DFT results

crystal & case & theory & remark & XPS chemical shift of Ru 3d5/2 from the substrate component [eV] & Ru 3d5/2 BE shift from the substrate line (initial-state part only) [eV] & final-state contribution to the Ru 3d5/2 core-level shift relative to the substrate peak [eV] \\
\hline
clean RuAl(110) slab & surface Ru atom (bonded to 6 Al and 4 Ru, and to N and Al of the adsorbate; 0.2 Å above the adsorbate-free surface's top heavy atom; one of 2 alike) beside intact adsorbed Al(NMe2)3, adsorption density 1.00 nm⁻² & r2SCAN ΔSCF on r2SCAN+rVV10 geometries & its lab check passed, but had no case like this & 0.29 & 0.35 & -0.06 \\